transition-state theory on RPBE//r2SCAN+rVV10 predicts that the etch step (*O)3SiF + HF(g) → (*O)2SiF2 + *OH (HF breaking the Si-O back bond, with a neighbouring group of the surface as the proton's relay) on amorphous SiO2 with 1.4 free OH per nm² (at the Si that starts bonded to F at 1.58, O at 1.63, O at 1.63 and O at 1.65 Å, whose 1.63 Å bond breaks, 1.45 nm² cell) (remark: r2SCAN+rVV10 missed its lab check on barriers; one patch of a glass that a learned potential made; one site of one small amorphous model; other bonds change too; the surface is metastable, as it has a lower form) has a log10 of the rate constant of crossing the barrier in s⁻¹ (from the adsorbed state, 25 °C) of -18.8 and a log10 of the rate constant of crossing the barrier in s⁻¹ (from the adsorbed state, 250 °C) of -5.0.
transition-state theory on HSE06-D3(BJ)//r2SCAN+rVV10 gives the reaction O-H* + O-Al(OH)2* → (O)2Al(OH)* + H2O (condensation; following O-H* + AlMe3 → O-AlMe2* + CH4 and then O-AlMe2* + H2O → O-AlMe(OH)* + CH4 and then O-AlMe(OH)* + H2O → O-Al(OH)2* + CH4; the grafted Al is bonded to one O and one OH of the surface) on hydroxylated α-Al2O3(0001), with 15.3 bridging OH per nm² (1.37 nm² cell) (remark: not checked against measurements; the products lie above the transition state) a log10 of the rate constant of crossing the barrier in s⁻¹ (100 °C) of 3.3, a log10 of the rate constant of crossing the barrier in s⁻¹ (200 °C) of 5.2, a log10 of the rate constant of crossing the barrier in s⁻¹ (300 °C) of 6.5 and a log10 of the rate constant of crossing the barrier in s⁻¹ (400 °C) of 7.4.